First-principles data

BLYP predicts that Zr2NiSbP in P63/mmc, hexagonal (in the unit cell of Zr2NiAsP) (remark: doubtful) has a density of states N(E) averaged over approximately EF ± 0.2 eV of 0.385 states/eV per atom.
r²SCAN gives GdAuOSe in P4/nmm, tetragonal a volume per atom of 18.6 Å³/atom.